Computed values

* Y4PdZn (space group P4/mmm): GGA-PBEsol bulk modulus B_0 58 GPa
* tetragonal La3NiAg2 (space group #123): r²SCAN bulk modulus B_0 57 GPa
* rhombohedral Sc5InYN7 (space group #160): PET-OMat-S+D3(BJ) (machine-learned potential) bulk modulus B_0 193 GPa
* tetragonal CaZnRuSi2 (space group #119): GGA-PBEsol bulk modulus B_0 115 GPa
* Cd5HgS4Se2 (space group C2): PET-OMat-S+D3(BJ) (machine-learned potential) bulk modulus B_0 29 GPa
* tetragonal CaLa2Cd3 (space group #123): GGA-PBEsol bulk modulus B_0 43 GPa
* tetragonal V2CuGa (space group #123): HSE06 bulk modulus B_0 175 GPa
* hexagonal Mg2LaHgP3 (space group #194): PET-MAD-S 1.6 (machine-learned potential) bulk modulus B_0 60 GPa
* orthorhombic TiTaW4 (space group #65): EAM (force field) bulk modulus B_0 241 GPa
* Fr2CsH3 (space group I4/mmm): GGA-PBEsol bulk modulus B_0 10 GPa
* cubic La3AlO (space group #221): GGA-PBEsol bulk modulus B_0 74 GPa
* GaB2NAs2 (space group P3m1): PET-OMAD-S (machine-learned potential) bulk modulus B_0 133 GPa